Computed values

| Formula | Space group | Case | Functional | Remark | Result |
|---|---|---|---|---|---|
| Bi<sub>2</sub>Sb<sub>2</sub>Se<sub>3</sub>Te<sub>3</sub> | #12 | neutral Sb vacancy, 30-site supercell, all Δμ = 0 relative to the elemental phases | r2SCAN+D3(BJ)-ATM | doubtful | defect formation energy 2.17 eV |
| GaAl3P3As | Amm2 | neutral Ga-on-Al antisite (next to 1 As and 3 P), 32-atom cell | DSH | - | calculated widest gap near the Fermi level 2.091 eV; calculated gap between filled and empty levels 2.091 eV |
| TaWMoSi<sub>6</sub> | #107 | - | r2SCAN meta-GGA | - | density of states within about 0.2 eV of the Fermi level 0.186 states/eV per atom |
| Ag<sub>2</sub>CdSiSe<sub>3</sub>Te | #8 | Hg at the Cd position, on 1 of 4 sublattice sites | PET-MAD-S 1.6 (machine-learned potential) | - | substitution energy 0.91 eV |
| PtNi<sub>2</sub> | - | (010)-oriented film, around 11 angstroms thick, outermost nickel swapped out for palladium | HISS | doubtful: the cells may be in different spin or electronic states, so their differences needn't come from the stated change | net moment 0.68 μB per atom |
| TaNbRu<sub>5</sub>Co | #123 | - | mBEEF | - | density of states within about 0.4 eV of the Fermi level 1.050 states/eV per atom |
| B2 CoGa | - | Li at the Ga position, on 1 of 16 sublattice sites | HISS | - | density of states within about 0.4 eV of the Fermi level 0.148 states/eV per atom |
| Ti<sub>2</sub>RuSi<sub>2</sub> | - | (100)-oriented film, approximately 9 Å thick, indexed in the ordered unit cell, with V on the outermost Ti sites | r2SCAN meta-GGA | - | work function 4.68 eV |
| ordered AlAs<sub>0.75</sub>Sb<sub>0.25</sub> | #121 | S at the As position (site 1 of 2), on 1 of 15 sublattice sites | HSE06 hybrid DFT | - | substitution energy 0.69 eV |
| CsRhSe<sub>2</sub> | #160 | - | GGA-PBEsol | - | shear modulus (Hill average) 29.85 GPa; Young's modulus (Hill average) 76.44 GPa; elastic constant C11 108.6 GPa; elastic constant C12 42.81 GPa; elastic constant C13 34.87 GPa |
| HfZrTi<sub>2</sub>Se<sub>8</sub> | - | ultrathin sheet | SCAN | - | electron affinity 5.40 eV |
| SrAu2AgZn2 | P-3m1 | (10-10) surface, 11.6 Å film | GGA-PBEsol | - | work function 4.10 eV |